{"formula": "(0001) face of alpha-quartz SiO₂ bearing 9.7 geminal silanols per square nanometer", "case": "etch step (*O)SiF3 + H2S(g) → *OH + SiF3(SH)(g) (H2S breaking the last Si-O back bond; once the site has reacted with 1 HF), periodic slab with a lateral area of 1.44 nm²", "xc": "transition-state theory on r²SCAN+rVV10", "remark": "this method missed its lab check on barriers", "log10 reaction rate (s⁻¹ per free site, from gas, 1 Torr, 25 °C)": -22.8, "log10 reaction rate (s⁻¹ per free site, from gas, 1 Torr, 250 °C)": -12.7, "log10 reaction rate (s⁻¹ per free site, from gas, 1 Torr, 600 °C)": -7.1, "log10 k (k in s⁻¹, reaction from the adsorbed state, 25 °C)": -19.4, "log10 k (k in s⁻¹, reaction from the adsorbed state, 250 °C)": -6.5, "log10 k (k in s⁻¹, reaction from the adsorbed state, 600 °C)": 0.3}
{"formula": "Si(001)-(2×1)-H surface with the in-plane lattice strained −1.5% from its unstrained value", "case": "reaction SiCl2(g) + H* → SiHCl2* (insertion in a surface bond) at a surface Si atom, 2.29 nm² slab cell", "xc": "transition-state theory on rev-vdW-DF2//r²SCAN+rVV10", "remark": "not checked against measurements", "base-10 logarithm of the per-site rate (s⁻¹, per free site) of barrier crossing from the gas at 1 Torr and 400 °C": 0.1, "base-10 logarithm of the per-site rate (s⁻¹, per free site) of barrier crossing from the gas at 1 Torr and 600 °C": 0.5, "base-10 logarithm of the per-site rate (s⁻¹, per free site) of barrier crossing from the gas at 1 Torr and 800 °C": 0.8, "base-10 logarithm of the per-site rate (s⁻¹, per free site) of barrier crossing from the gas at 1 Torr and 1000 °C": 1.0, "log10 of the surface reaction rate constant in s⁻¹, starting from the adsorbed state, at 400 °C": 7.9, "log10 of the surface reaction rate constant in s⁻¹, starting from the adsorbed state, at 600 °C": 8.9}